First-principles data

WZn2MgN4 (I-42m, no. 121) by PET-MAD-S 1.6 (machine-learned potential) => compression modulus 143 GPa
V4WNb5 (P4/mmm, no. 123) by DFT-PBEsol => calculated density 9.099 g cm⁻³, average nearest-neighbour interatomic distance 2.719 angstrom, a-axis length 3.153 angstrom, c-axis lattice parameter 15.64 angstrom, ⟨d⟩ from the V site to its 8 NNs 2.717 angstrom
Zn4HfSc3 (P4/mmm, no. 123) by DFT-PBEsol => ΔHf -0.34 eV per atom
Ti6O (P-31m, no. 162), under uniaxial strain of +1% in the [0001] direction by DFT-HSE06 => calculated bandgap energy 0.00 eV
RhCoCl6 (R-3, no. 148), at a pressure of 6 GPa by rMS-RPBEl => total magnetic moment per atom 0.29 Bohr magnetons per atom
C14H14N4O4 (P-1, no. 2), at a pressure of 0.5 GPa by HSE06+D3 => calculated smallest direct gap 3.176 eV
Sn2InAg9 (P-6m2, no. 187) by PET-OMat-S (machine-learned potential) => ΔHf 0.05 eV per atom
In5BiSe9 (Cm) by r²SCAN+D3(BJ) => cell volume per atom 26.3 A^3/atom